Computed values

Co11Si5 in Pm-3m, cubic / HSE / magnetization M: 0.69 Bohr magnetons per atom
AgGdMg(10-10) slab in P-62m, hexagonal, thickness t = 6.6 Å / PBEsol+SOC (remark: not the ground state; doubtful: the cell's symmetry or starting geometry may have kept it from a lower structure) / magnetization M: 2.50 Bohr magnetons per atom
YCr2O6 in P-31m / r²SCAN / magnetization M: 0.33 Bohr magnetons per atom
RhCo4 in I4/mmm, (101) surface, 10.1 Å film / r²SCAN / magnetization M: 1.70 Bohr magnetons per atom
BaSr2CrF8 in P-1, (110) surface, 3.5 Å film / r²SCAN / magnetization M: 0.33 Bohr magnetons per atom
HfN3VZr in Imm2, orthorhombic / r²SCAN / magnetization M: 0.37 Bohr magnetons per atom
FeNi6 in I4/mmm, (100) surface, 6.1 Å film / r²SCAN / magnetization M: 1.10 Bohr magnetons per atom
Fe4MnV5(110) slab in P4/mmm, tetragonal, thickness t = 8.0 Å / r²SCAN (remark: doubtful) / magnetization M: 0.21 Bohr magnetons per atom
Fe2Pt3 in Fdd2, (010) surface, 9.7 Å film / MS-PBEl (remark: doubtful: the cells may differ in a second way, such as a distortion that only some of them made, so their differences needn't come from the stated change) / magnetization M: 1.50 Bohr magnetons per atom
AlIn2MnS8Zn2 in C2/m, monoclinic / OFR2 / magnetization M: 0.29 Bohr magnetons per atom
MnSb2 in Pa-3 / r²SCAN / magnetization M: 1.02 Bohr magnetons per atom
MnPd4 in I4/m, (001) surface, 5.9 Å film / vdW-DF-C09 (remark: not the ground state) / magnetization M: 0.95 Bohr magnetons per atom
MnCuFe3Al3 in Imm2 / r²SCAN (remark: doubtful: it relaxed to a cell whose proportions differ from the given one's by over 8%) / magnetization M: 0.78 Bohr magnetons per atom
Rb2TlTb3S6 in C2/m / HSE / magnetization M: 1.50 Bohr magnetons per atom
AgCu2Ru, (11-20) thin film, ~8 Å thick, outermost Ag replaced by Mg / LDA / magnetization M: 0.02 Bohr magnetons per atom
Y8RuCu2, (110) film, about 10 Å thick (on the ordered crystal's own axes), with Gd for the outermost Y / r²SCAN / magnetization M: 0.85 Bohr magnetons per atom
half-Heusler ErAuSn in F-43m, (110) surface, 4.7 Å film / v2-sregTM / magnetization M: 0.91 Bohr magnetons per atom
CoCu3Ni2Ru in Imm2, orthorhombic / GGA-PBEsol / magnetization M: 0.39 Bohr magnetons per atom
Nb3ReSe8 in Cm, monoclinic, 2D sheet, 1-layer slab / r²SCAN+D3(BJ) (remark: doubtful) / magnetization M: 0.17 Bohr magnetons per atom
CuGd3O6(110) slab in P-1, triclinic, thickness t = 8.8 Å / r²SCAN / magnetization M: 2.10 Bohr magnetons per atom
Ge2Mn9Si in P-3m1, trigonal / SOGGA11 / magnetization M: 1.28 Bohr magnetons per atom
AlCr2Fe(110) slab in F-43m, cubic, thickness t = 8.0 Å / WC (remark: doubtful) / magnetization M: 0.46 Bohr magnetons per atom
Fe2RhAu, (100) film, about 8 Å thick ({110} on the underlying tetragonal axes), with Ag for the outermost Au / r²SCAN / magnetization M: 1.78 Bohr magnetons per atom
FeGa2Ir3 in P4/mmm, tetragonal / r²SCAN / magnetization M: 0.73 Bohr magnetons per atom